Calculated properties

Q: What does DFT (r2SCAN) give for an In atom (bonded to 5 O; to 4 O without the defect; 3.84 Å from the defect) at an O vacancy holding two H (charge 0; as two H on metals; the missing O was bonded to 3 In and 1 Zn; nearest metals Zn at 1.9 Å, In at 2.2 Å, In at 2.2 Å, In at 2.3 Å and Zn at 3.0 Å) in InGaZnO4 in the amorphous state (remark: not checked against measurements; a learned potential made the glass; with the core hole its sign may differ)?
A: The initial-state chemical shift of the In 1s binding energy from its mean in the defect-free film is 0.51 eV and the initial-state In 1s core-level binding energy shift relative to the same atom in the defect-free structure is 0.01 eV.

Task: estimate the DFT (r2SCAN) result for an In atom (bonded to 6 O; 3.69 Å from the defect) at an O vacancy holding two H (charge 0; as two H on metals; the missing O was bonded to 2 In and 2 Zn; nearest metals Zn at 1.9 Å, In at 2.2 Å, Zn at 2.5 Å, In at 2.5 Å and Zn at 3.0 Å) in amorphous InGaZnO_x (In/Ga/Zn molar ratio 3/1/1) (remark: not checked against measurements; a learned potential made the glass; with the core hole its sign may differ).
Answer: initial-state chemical shift of the In 1s binding energy from its mean in the defect-free film 0.09 eV and initial-state In 1s core-level binding energy shift relative to the same atom in the defect-free structure 0.11 eV

Q: What does DFT (r2SCAN) give for an In atom (bonded to 6 O; 2.89 Å from the defect) at interstitial H (charge +1; as a hydroxyl; nearest metals In at 2.5 Å, In at 2.7 Å, Ga at 2.7 Å, In at 2.8 Å and In at 2.9 Å) in amorphous InGaZnO_x (In/Ga/Zn molar ratio 10/1/1) (remark: not checked against measurements; a learned potential made the glass; includes a lasting rearrangement of the glass; without the cell's charged background, about 0.2 eV higher per unit of positive charge; with the core hole its sign may differ)?
A: The initial-state chemical shift of the In 1s binding energy from its mean in the defect-free film is 0.04 eV and the initial-state In 1s core-level binding energy shift relative to the same atom in the defect-free structure is 0.34 eV.

Task: estimate the DFT (r2SCAN) result for an In atom (bonded to 5 O; 3.80 Å from the defect) at interstitial H (charge +1; as a hydroxyl; nearest metals Ga at 2.4 Å, Zn at 2.5 Å, Ga at 3.1 Å, In at 3.2 Å and Zn at 3.7 Å) in amorphous InGaZnO_x (In/Ga/Zn molar ratio 3/2/1) (remark: not checked against measurements; a learned potential made the glass; without the cell's charged background, about 0.2 eV higher per unit of positive charge; with the core hole its sign may differ).
Answer: initial-state chemical shift of the In 1s binding energy from its mean in the defect-free film -0.24 eV and initial-state In 1s core-level binding energy shift relative to the same atom in the defect-free structure 0.15 eV

Task: estimate the DFT (r2SCAN) result for an In atom (bonded to 4 O and 1 H; to 5 O without the defect; 1.98 Å from the defect) at interstitial H (charge -1; as H on metal; nearest metals In at 1.9 Å, In at 2.0 Å, Ga at 3.2 Å, Ga at 3.3 Å and In at 3.3 Å) in amorphous In-Ga-Zn oxide (In:Ga:Zn = 2:1:1) (remark: not checked against measurements; a learned potential made the glass; usually not the lowest form at this charge; without the cell's charged background, about 0.2 eV higher per unit of positive charge; with the core hole its sign may differ).
Answer: initial-state chemical shift of the In 1s binding energy from its mean in the defect-free film 0.49 eV and initial-state In 1s core-level binding energy shift relative to the same atom in the defect-free structure -0.27 eV

Task: estimate the DFT (r2SCAN) result for an In atom (with a share of the trapped electrons; neighbours O at 2.06, 2.17, 2.30 and 2.39 Å; nearest metal In at 2.92 Å; 1.68 Å from the defect) at an O vacancy (charge 0; the missing O was bonded to 3 In and 1 Zn; nearest metals In at 1.7 Å, In at 1.8 Å, In at 2.7 Å, Zn at 2.7 Å and In at 3.6 Å) in amorphous InGaZnO_x (In/Ga/Zn molar ratio 5/1/3) (remark: not checked against measurements; a learned potential made the glass; with the core hole its sign may differ).
Answer: initial-state chemical shift of the In 1s binding energy from its mean in the defect-free film 0.54 eV and initial-state In 1s core-level binding energy shift relative to the same atom in the defect-free structure 0.29 eV

Q: What does DFT (r2SCAN) give for an In atom (bonded to 5 O and 1 H; to 6 O without the defect; 2.01 Å from the defect) at an O vacancy holding one H (charge +1; as H on metal; the missing O was bonded to 1 In and 2 Ga; nearest metals Ga at 1.7 Å, In at 2.2 Å, Ga at 2.4 Å, Ga at 2.7 Å and Ga at 3.5 Å) in amorphous In-Ga mixed oxide with a molar In-to-Ga ratio of 3:1 (remark: not checked against measurements; a learned potential made the glass; without the cell's charged background, about 0.2 eV higher per unit of positive charge; with the core hole its sign may differ)?
A: The initial-state chemical shift of the In 1s binding energy from its mean in the defect-free film is 0.51 eV and the initial-state In 1s core-level binding energy shift relative to the same atom in the defect-free structure is 0.31 eV.